Q: What does DFT-PBEsol give for tetragonal ordered Hf0.5Ti0.5Se2 (space group I4_1/amd, No. 141)?
A: The me* is 0.67 m₀.

Q: What does DFT-PBEsol give for tetragonal TiZrSr2O6 (space group P4/mmm, No. 123) (at a pressure of 12 GPa)?
A: The me* is 0.54 m₀.

Task: estimate the DFT-PBEsol result for monoclinic SnGeSiN4 (space group Pm, No. 6).
Answer: me* 0.28 m₀

Q: What does optB88-vdW give for MgGeNP (space group P3m1) (+1% uniaxial strain along [11-20])?
A: The me* is 0.31 m₀.

Task: estimate the DFT (LDA) result for orthorhombic SiMoN2Br4 (space group Amm2, No. 38).
Answer: me* 1.07 m₀

Task: estimate the PBE+D3(BJ) result for orthorhombic Al4GaInP6 (space group C222, No. 21) (remark: doubtful).
Answer: me* 0.37 m₀

Task: estimate the DFT-PBEsol result for monoclinic Y2Rb2S3O (space group Pm, No. 6) (remark: doubtful).
Answer: me* 0.54 m₀

Task: estimate the DFT-PBEsol result for Pb2SiSe4 (space group P21/c) (-0.75% biaxial strain in the (001) plane).
Answer: me* 0.50 m₀